DFT results

With CCSD(T)//ωB97X-D3(BJ), we obtain for the splitting of a free SF4Br molecule into neutral SF4 and Br fragments (remark: not checked against measurements; a species has a lower, rearranged form; the neutral has a lower form) a bond strength (BDE, 0 K) of -0.87 eV.
With B2GP-PLYP-D3(BJ)//ωB97X-D3(BJ), we obtain for gas-phase MnH(CO)4 fragmentation yielding MnH(CO)3 and CO (remark: not checked against measurements; the double hybrid and the other functionals disagree; a ground state's spin is unsure; spin-contaminated) a bond strength (BDE, 0 K) of 2.53 eV.
Calculations on the gas-phase dissociation Al(OiPr)2 → Al(OiPr) + OiPr with ωB97M-V//ωB97X-D3(BJ) (remark: not checked against measurements) yield a bond strength (BDE, 0 K) of 2.58 eV.
With B2GP-PLYP-D3(BJ)//ωB97X-D3(BJ), we obtain for the gas-phase dissociation SiMe2(NCO) → SiMe2 + NCO (remark: not checked against measurements) a bond strength (BDE, 0 K) of 4.26 eV.
Calculations on the gas-phase dissociation Al(allyl)2 → Al(allyl) + allyl with ωB97M-V//ωB97X-D3(BJ) (remark: not checked against measurements) yield a bond strength (BDE, 0 K) of 1.04 eV.
Calculations on the splitting of a free SiCl(NH2)3 molecule into neutral Si(NH2)3 and Cl fragments with PBE0-D3(BJ)//ωB97X-D3(BJ) (remark: not checked against measurements) yield a bond strength (BDE, 0 K) of 4.99 eV.
With ωB97M-V//ωB97X-D3(BJ), we obtain for the gas-phase dissociation Ta(NtBu)(OH)2 → Ta(NtBu)(OH) + OH (remark: not checked against measurements; spin-contaminated) a bond strength (BDE, 0 K) of 5.46 eV.
Calculations on gas-phase AsCl2(SH) fragmentation yielding AsCl2 and SH with B2GP-PLYP-D3(BJ)//ωB97X-D3(BJ) (remark: not checked against measurements) yield a bond strength (BDE, 0 K) of 2.45 eV.
With r2SCAN-D4//ωB97X-D3(BJ), we obtain for the dissociation of gaseous Ga(PH3) into Ga and PH3 (remark: not checked against measurements) a bond strength (BDE, 0 K) of 0.38 eV.
With B2GP-PLYP-D3(BJ)//ωB97X-D3(BJ), we obtain for the gas-phase dissociation SnHMe → SnH + CH3 (remark: not checked against measurements) a bond strength (BDE, 0 K) of 2.26 eV.
With ωB97M-V//ωB97X-D3(BJ), we obtain for the splitting of a free C4H2 molecule into neutral CHCCC and H fragments (parent molecule: butadiyne) (remark: not checked against measurements) a bond strength (BDE, 0 K) of 5.52 eV.
Calculations on gas-phase PtCl2(CO) fragmentation yielding PtCl2 and CO with B2GP-PLYP-D3(BJ)//ωB97X-D3(BJ) (remark: not checked against measurements) yield a bond strength (BDE, 0 K) of 1.82 eV.
With CCSD(T)//ωB97X-D3(BJ), we obtain for the splitting of a free SiHClI2 molecule into neutral SiHClI and I fragments (remark: not checked against measurements) a bond strength (BDE, 0 K) of 3.00 eV.
With B2GP-PLYP-D3(BJ)//ωB97X-D3(BJ), we obtain for the gas-phase dissociation TiCl3(NEt2) → TiCl3 + NEt2 (remark: not checked against measurements) a bond strength (BDE, 0 K) of 3.44 eV.
Calculations on the splitting of a free CH2FCF3 molecule into neutral CF3CHF and H fragments (parent molecule: 1,1,1,2-tetrafluoroethane) with r2SCAN-D4//ωB97X-D3(BJ) (remark: not checked against measurements) yield a bond strength (BDE, 0 K) of 4.07 eV.
With PBE0-D3(BJ)//ωB97X-D3(BJ), we obtain for the gas-phase dissociation NiCl2(OMe2) → NiCl(OMe2) + Cl (remark: not checked against measurements) a bond strength (BDE, 0 K) of 3.40 eV.
With PBE0-D3(BJ)//ωB97X-D3(BJ), we obtain for the gas-phase dissociation BMe(NH3) → B(NH3) + CH3 (remark: not checked against measurements) a bond strength (BDE, 0 K) of 3.67 eV.
With CCSD(T)//ωB97X-D3(BJ), we obtain for the splitting of a free WO2(OH) molecule into neutral WO(OH) and O fragments (remark: not checked against measurements) a bond strength (BDE, 0 K) of 7.21 eV.
Calculations on the splitting of a free AlH2(NCO) molecule into neutral AlH(NCO) and H fragments with PBE0-D3(BJ)//ωB97X-D3(BJ) (remark: not checked against measurements) yield a bond strength (BDE, 0 K) of 3.38 eV.
Calculations on the splitting of a free HO2 molecule into neutral O2 and H fragments (parent molecule: hydroperoxyl radical) with r2SCAN-D4//ωB97X-D3(BJ) (remark: not checked against measurements) yield a bond strength (BDE, 0 K) of 1.88 eV.
Calculations on the gas-phase dissociation Ge(OH)(OiPr) → Ge(OiPr) + OH with PBE0-D3(BJ)//ωB97X-D3(BJ) (remark: not checked against measurements) yield a bond strength (BDE, 0 K) of 4.38 eV.
With r2SCAN-D4//ωB97X-D3(BJ), we obtain for the gas-phase dissociation CH2ClBr → CHClBr + H (remark: not checked against measurements) a bond strength (BDE, 0 K) of 3.85 eV.
Calculations on the gas-phase dissociation COS → CS + O with ωB97M-V//ωB97X-D3(BJ) (remark: not checked against measurements) yield a bond strength (BDE, 0 K) of 6.98 eV.
Calculations on the gas-phase dissociation ZrCl4(NMe3) → ZrCl4 + NMe3 with PBE0-D3(BJ)//ωB97X-D3(BJ) (remark: not checked against measurements) yield a bond strength (BDE, 0 K) of 0.99 eV.
Calculations on the splitting of a free TaCl4(OCH2CF3) molecule into neutral TaCl3(OCH2CF3) and Cl fragments with B2GP-PLYP-D3(BJ)//ωB97X-D3(BJ) (remark: not checked against measurements) yield a bond strength (BDE, 0 K) of 3.97 eV.
With r2SCAN-D4//ωB97X-D3(BJ), we obtain for gas-phase Sn(NH2)4 fragmentation yielding Sn(NH2)3 and NH2 (remark: not checked against measurements) a bond strength (BDE, 0 K) of 2.78 eV.
Calculations on the splitting of a free ZnCl2 molecule into neutral ZnCl and Cl fragments with PBE0-D3(BJ)//ωB97X-D3(BJ) (remark: not checked against measurements) yield a bond strength (BDE, 0 K) of 4.32 eV.
Calculations on the gas-phase dissociation BMe2Cl → BMeCl + CH3 with ωB97M-V//ωB97X-D3(BJ) (remark: not checked against measurements) yield a bond strength (BDE, 0 K) of 4.56 eV.
With PBE0-D3(BJ)//ωB97X-D3(BJ), we obtain for the gas-phase dissociation Si(nPr)F2 → SiF2 + nPr (remark: not checked against measurements) a bond strength (BDE, 0 K) of 1.76 eV.
With ωB97M-V//ωB97X-D3(BJ), we obtain for the gas-phase dissociation SiMe3(NHMe) → SiMe2(NHMe) + CH3 (remark: not checked against measurements) a bond strength (BDE, 0 K) of 3.96 eV.
With r2SCAN-D4//ωB97X-D3(BJ), we obtain for the gas-phase dissociation OsO2F → OsO2 + F (remark: not checked against measurements) a bond strength (BDE, 0 K) of 5.16 eV.
Calculations on the gas-phase dissociation PH2(NCO) → PH2 + NCO with PBE0-D3(BJ)//ωB97X-D3(BJ) (remark: not checked against measurements) yield a bond strength (BDE, 0 K) of 3.55 eV.